Computed values

We ran HSE06 on r²SCAN geometries on a Zn atom (neighbours O at 1.92, 1.98 and 2.08 Å; H at 1.75 Å; nearest metal Zn at 2.95 Å; 1.75 Å from the defect) at an O vacancy with one H 3.0 Å away (charge -1; as H on metal; the missing O was bonded to 2 Ga and 2 Zn; the metals nearest to the vacant site are Ga at 1.1 Å, Ga at 1.7 Å, Zn at 2.5 Å, Ga at 3.2 Å and Zn at 3.4 Å) in amorphous Ga-Zn oxide (Ga:Zn = 2:1) (remark: such values missed their lab check; a learned potential made the glass; metals trap two of the electrons; includes a lasting rearrangement of the glass) and found that its quadrupole coupling C_Q of ⁶⁷Zn is -21.7 MHz and its field-gradient asymmetry η is 0.78. We ran HSE06 ΔSCF on r²SCAN+rVV10 geometries on a C atom (bonded to 2 H, C and Zn, and to Al of the surface) of intact adsorbed ZnEt2 on clean amorphous Al₂O₃ (coverage 0.90 per nm²) (remark: not checked against measurements; one small patch, and a learned potential made the glass; at best metastable, as a reacted form is lower; a bond of the surface opens) and found that its core-level C 1s binding-energy shift (relative to C bonded to 2 H, C and Zn in gaseous ZnEt2) is 0.34 eV. When the band of the rock of CH3 bonded to N (mixed with the antisymmetric N-C stretch of CH3 bonded to N; the 3rd highest in wavenumber of 3 such; 2 modes per cell) at the reacting site before the step SiMe3* → SiMe2* + Me* (earlier: SiMe3(NMe2) dissociates at its bond to NMe2) on pristine Ru(0001) (1.0 nm² cell) is calculated with r²SCAN+rVV10 (remark: such values missed their lab check in r2SCAN+rVV10), the harmonic wavenumber of the band's lowest mode is 1040 cm-1 and the harmonic wavenumber of the band's highest mode is 1066 cm-1. When the reaction O-AlEt2* + N2O → O-AlEt(OEt)* + N2 (oxidant's insertion; following O-H* + AlEt3 → O-AlEt2* + C2H6; the grafted Al is bonded to one O and one OH of the surface) on (101) surface of α-cristobalite SiO₂ with 4.9 Q³ silanols per nm² (1.63 nm² cell) is calculated with transition-state theory on r²SCAN+rVV10 (remark: not checked against measurements), the log10 of the rate of crossing the barrier in s⁻¹ (from the gas at 1 Torr, per free site, 100 °C) is -13.5, the log10 of the rate of crossing the barrier in s⁻¹ (from the gas at 1 Torr, per free site, 200 °C) is -10.2, the log10 of the rate of crossing the barrier in s⁻¹ (from the gas at 1 Torr, per free site, 300 °C) is -7.9, the log10 of the rate of crossing the barrier in s⁻¹ (from the gas at 1 Torr, per free site, 400 °C) is -6.4, the log10 of the rate constant of crossing the barrier in s⁻¹ (from the adsorbed state, 100 °C) is -6.9 and the log10 of the rate constant of crossing the barrier in s⁻¹ (from the adsorbed state, 200 °C) is -2.9.